First-principles data

compound; case; method; remark; result
clean (0001) surface of cobalt; "Mo atom (in Cl3MoO; bonded to O and 3 Cl, and to Co of the surface) of the adsorbed product of the step MoOCl4 → MoOCl3* + Cl*, 1.19 nm⁻² coverage"; r2SCAN on r2SCAN+rVV10 geometries; the product may have lower forms; "Bader charge of Mo (ground state) 1.40 e; Bader charge of Mo (with the core hole, counting its charge) 1.02 e; local spin moment of Mo (ground state) -1.43 μB; local spin moment of Mo (with the core hole) -1.18 μB; adsorbate's gain of Bader electrons with the core hole (which overstates the charge transfer) 1.20"
gas-phase ion-pair formation e⁻ + P(tBu)Cl2 → PCl2⁻ + tBu⁺ + e⁻; -; r2SCAN-D4//ωB97X-D3(BJ); not checked against measurements; thermochemical threshold energy at 0 K 7.75 eV